Calculated properties

Q: What does DFT (PBEsol) give for IrCu3Al6 (P3m1)?
A: The heat of formation is -0.40 eV/atom.

Q: What does DFT (PBEsol) give for Ni6CuAgIn4 (I4/mmm)?
A: The heat of formation is -0.03 eV/atom.

Task: estimate the HSE06+D3(BJ) result for SnHf2S5Te (P3m1) (remark: doubtful: it includes the strain energy of another functional's geometry).
Answer: heat of formation -1.03 eV/atom

Q: What does r2SCAN meta-GGA give for Pd3Si4 (R-3m)?
A: The heat of formation is -0.29 eV/atom.

Q: What does DFT (PBEsol) give for monoclinic barium bismuthate (C2/m)?
A: The heat of formation is -1.94 eV/atom.

Q: What does SCAN give for magnesium metagermanate ilmenite (remark: doubtful: it includes the strain energy of another functional's geometry)?
A: The heat of formation is -2.41 eV/atom.
When MgGeO3 (phase not stated) is measured, the formation enthalpy is -1208.3 kJ/mol, or -2.5046 eV/atom (298 K).

Task: estimate the MACE-MPA-0 (machine-learned potential) result for IrCu3Al4 (Cmmm).
Answer: heat of formation -0.39 eV/atom

Q: What does HSE06 hybrid DFT give for BaSiN2 (I-42d)?
A: The heat of formation is -1.16 eV/atom.